Computed values

crystal & case & theory & shortest N–Ir bond length between adsorbate and surface [Å] & N-H bond length of the adsorbed species [Å] \\
\hline
NH2 adsorbed on Ir(211) precovered with 1.6 (EtCp) per nm² & 1.82 nm² cell & rev-vdW-DF2 & 2.08 & 1.02 \\